First-principles data

the reaction HCl* → Cl* + H* on Al/Ir-terminated IrAl(110) precovered with 7.8 Cl per nm², 1.02 nm² cell; r2SCAN+rVV10//rev-vdW-DF2 (remark: the same calculation in rev-vdW-DF2 missed its lab check on clean surfaces' barriers; the barrier may be too high, as the path starts above the reactants' lowest state; the layer rearranges into a higher form than its reference, and a lower one may exist); energy barrier for the surface reaction from the adsorbed initial state 0.72 eV; Ea,app (from the gas-phase reactant) 0.55 eV
diamond-cubic Ge (Fd-3m), Te on Ge's site, neutral; HSE06 (partly with r2SCAN force constants) + T-matrix (remark: not checked against measurements; from a small supercell, whose images affect the defect strongly; the force constants are rough); first (lowest) phonon-scattering resonance frequency, from phase shifts, whether sharp or broad 5.0 THz